crystal	symmetry	system	method	remark	result	lab value
Hf1 Po2 Te3	Cmcm, #63	-	vdW-DF3-opt2	-	calculated bandgap 0.0 eV	-
SrAg6Al4Ge2O12	Cm	-	r2SCAN	-	heat of formation -2.1 eV atom⁻¹	-
Mg4Se3S	R-3m	-	HSE06 with spin-orbit coupling where it matters, at 300 K	-	density of states effective mass for electrons m_de with the HSE06 hybrid functional 0.65 m₀	-
Ba1 Hf2 K1 Pb2 S12 Ta1 Ti1	P1, #1	-	r2SCAN with the gap of HSE06, with independent particles	-	extinction coefficient κ of the film at a wavelength of 248 nm 1.71; film RI at 248 nm 2.08	-
wurtzite CdSe	-	wavelength: 248	HSE06	-	refractive index n at 248 nm from the HSE06 band structure 2.73; Δn at 248 nm (HSE06 bands) 0.301	-
ZnGeN2	I-42d	-	G0W0 with spin-orbit coupling	-	calculated bandgap 3.1 eV	ZnGeN2 (Pna21): band gap = 3.2 eV
Ag4 Cd1 P12	Pbcn, #60	-	r2SCAN	-	modulus of rigidity (G) 26 GPa; Young's modulus (Y) 69 GPa	-
AgZn2InSe4	I-4	-	r2SCAN+rVV10	-	heat of formation -0.7 eV atom⁻¹	-
ScGa7N8	Cm	-	r2SCANh	-	calculated band gap including spin-orbit coupling 3.32 eV; density 5.74 g/cm3; E_compound − E_competing phases 73 meV per atom	-
Ga12 La3 O48 Sb1 Sc7 Y9	R3, #146	-	r2SCAN	-	density 5.38 g/cm3; E_compound − E_competing phases 28 meV per atom; E_coh per atom 6.27 eV atom⁻¹	-
N5 Sr1 Ta1 Ti1 Zn2	Cc, #9	-	HSE06	-	high-frequency dielectric constant 5.38; lowest optical phonon frequency at Γ 73 cm^-1; highest Γ-point phonon frequency including LO–TO splitting 887 cm^-1	-
Na1 S4 Sc3	R-3m, #166	wavelength: 633, thickness: 10	PBEsol, from the optical spectrum	-	Drude plasma energy ħω_p 3.25 eV	-
Ag1 Al1 Hg2 Te4	I-42m, #121	(102) facet	r2SCAN+rVV10	-	surface energy per unit area 0.4 J/m^2	-
pseudobrookite Sc2TiO5	-	-	r2SCAN	-	high-frequency dielectric constant 4.44; lowest optical phonon frequency at Γ 103 cm^-1; highest Γ-point phonon frequency including LO–TO splitting 862 cm^-1; average frequency of the IR-active modes 233 cm^-1	-
N1 V3	C2221, #20	(130) facet	r2SCAN	-	E_vac − E_F 3.6 eV	-
Os4 Re1 Zr5	R-3m, #166	-	r2SCAN, quasi-harmonic to first order	-	r²SCAN orientation-averaged coefficient of linear thermal expansion at room temperature 5.6 ppm/K; r2SCAN average linear TEC in the range 300–1000 K 5.8 ppm/K; average Grüneisen parameter at room temperature (r2SCAN) 1.61; α_V B_T (300 K, r²SCAN) 3.61 MPa/K	-
ordered W0.5Mo0.5SeS	Pm, #6	(102) facet	r2SCAN+rVV10	may be polar	surface energy per unit area 1.0 J/m^2	-
witherite (BaCO3)	-	gap: HSE06, wavelength: 589, thickness: 500	r2SCAN with independent particles and HSE06's gap	-	spread in the absorption edge across light polarizations 1.28 eV; linear absorption coefficient at a wavelength of 589 nm 0.00 per μm; theoretical maximum solar cell efficiency for a film 500 nm thick 0.0 %; ε_∞ (IPA) 2.69; Abbe number (ν_d) 65.1	-
Mn1 S1	P63/mmc, #194	(20-21) facet	r2SCAN	-	surface energy per unit area 0.7 J/m^2	-
Al7 Ti1	P4/mmm, #123	-	r2SCAN	-	net magnetization 0.0 μ_B/atom	-
tetragonal TlInTe2	I4/mcm	temperature: 600, bands: hse06, carriers: electrons, doping: 19	r2SCAN's bands fitted to HSE06's (with spin-orbit coupling)	-	energy gap E_g of the band structure used, at the HSE06+SOC level 0.84 eV	-
Ag1 Ca2 N1	Cmcm, #63	-	r2SCAN	-	cell volume per atom 20 Å³/atom	-
Ag3 Li1 O6 Si2	C2/m, #12	-	r2SCAN+rVV10	-	heat of formation -1.9 eV atom⁻¹	-
Nb3Mo4	R-3m	(01-18) surface	r2SCAN	-	surface energy per unit area 3.2 J/m^2	-